rhombohedral NdOF, (0001)-oriented surface, 6.5-Å-thick slab | r2SCAN+SOC | magnetic moment 1.0 μB per atom
Fe4Co5 (space group I4/mmm) | DFT-LDA | magnetic moment 2.1 μB per atom
PdMnTe₂ (space group R3m, rhombohedral), two-dimensional crystal, 2-layer-thick film | DFT-LDA | magnetic moment 0.9 μB per atom
AuCoBaP (space group P4/nmm, tetragonal), (100)-oriented surface, 7.6-Å-thick slab | DFT (r2SCAN) | magnetic moment 0.0 μB per atom
tetragonal ReFeSr₂O₆ | DFT (PBEsol) (remark: doubtful) | magnetic moment 0.3 μB per atom; vs measured: saturation moment per atom 0.27 μB (double perovskite, 4.2 K)
L12 PtNi3 (space group Pm-3m), (311) surface, 5.4 Å film | DFT (PBEsol) | magnetic moment 0.7 μB per atom
Ru₂HfSr₃O₉ (space group P3̄m1, trigonal) | DFT (r2SCAN) | magnetic moment 0.3 μB per atom
NiSc₅Mg₄ (space group P4/mmm, tetragonal), (110)-oriented surface, 9.0-Å-thick slab | DFT (PBEsol) | magnetic moment 0.0 μB per atom